Calculated properties

When BaRh2Sb (R-3m, no. 166) is calculated with PET-OMat-S (machine-learned potential), the K_0 is 70 GPa.
We ran DFT (PBEsol) on MgBeSe2 (Cm, no. 8) and found that its K_0 is 61 GPa.
When Y3MoO6 (R-3, no. 148) is calculated with PET-OMat-S (machine-learned potential), the K_0 is 144 GPa.
When CsNiC2N2Br (I4/mmm) is calculated with DFT (PBEsol), the K_0 is 39 GPa.
We ran PET-OMat-S (machine-learned potential) on Cu3AgCd2I8 (C2) and found that its K_0 is 15 GPa.
When Sr2ZnPBi (Cmc2_1, no. 36) is calculated with DFT (PBEsol), the K_0 is 41 GPa.
When Mg3La4Ge (P4/mmm, no. 123) is calculated with PET-MAD-S 1.6 (machine-learned potential), the K_0 is 41 GPa.
We ran DFT (PBEsol) on Y2C3N6 (C2/m, no. 12) and found that its K_0 is 109 GPa.
When YbNbO4 (I4_1/amd, no. 141) is calculated with DFT (r2SCAN), the K_0 is 150 GPa.
When D019 WIr3 (P6_3/mmc, no. 194) is calculated with PET-OMat-S (machine-learned potential), the K_0 is 340 GPa.
We ran PET-MAD-S 1.6+D3(BJ) (machine-learned potential) on ordered Ta0.5Nb0.5P (C2, no. 5) and found that its K_0 is 172 GPa.
When Hf4CuZn (P4/mcc, no. 124) is calculated with DFT (PBEsol), the K_0 is 124 GPa.
When W2MoCrN4 (P-6m2, no. 187) is calculated with DFT (PBEsol), the K_0 is 392 GPa.
When MgBe2Te3 (Cc, no. 9) is calculated with DFT (PBEsol), the K_0 is 50 GPa.
When AgCuGa2TeSe3 (P1, no. 1) is calculated with DFT (PBEsol), the K_0 is 61 GPa.
We ran DFT (r2SCAN) on TiRhSi (Pnma, no. 62) and found that its K_0 is 202 GPa.
We ran DFT (PBEsol) on Co2Ni7 (P-31m, no. 162) and found that its K_0 is 233 GPa.
When ordered CdS0.75Se0.25 (Pmmm, no. 47) is calculated with SOGGA11, the K_0 is 79 GPa.
We ran DFT (r2SCAN) on Sr3PtGa3Ge2 (P-62m, no. 189) and found that its K_0 is 58 GPa.
When NaLi2Au3C6 (R32) is calculated with DFT (r2SCAN), the K_0 is 44 GPa.
When NbCoPb (F-43m, no. 216) is calculated with hybrid DFT (HSE06), the K_0 is 165 GPa.
When YAgS2 (P3m1, no. 156) is calculated with PET-OMat-S (machine-learned potential), the K_0 is 60 GPa.
We ran PET-OMat-S (machine-learned potential) on Mg8SiGe3 (Pm-3m) and found that its K_0 is 56 GPa.
When La2Cu3Pd3Al (P1, no. 1) is calculated with PET-OMat-S (machine-learned potential), the K_0 is 93 GPa.